Computed values

Compound & Space group & Functional & Shortest Ru–Br distance [Å] & Shortest Ag–Br distance [Å] \\
\hline
Ag3RuBr7 & Cm & r2SCAN+rVV10 & 2.47 & 2.61 \\